Simulation summary

Q: What does r²SCAN give for monoclinic CaAg₂HfO₄ [P2/c]?
A: The net magnetic moment μ is 0.00 Bohr magnetons per atom.

Q: What does r²SCAN give for YSc2Bi2Te [P63/mmc]?
A: The net magnetic moment μ is 0.00 Bohr magnetons per atom.

Q: What does r²SCAN give for monoclinic Y₂AgIn₂ [C2/m]?
A: The net magnetic moment μ is 0.00 Bohr magnetons per atom.

Q: What does r²SCAN+U+rVV10 give for Cr2GeO5 [P-1]?
A: The net magnetic moment μ is 0.00 Bohr magnetons per atom.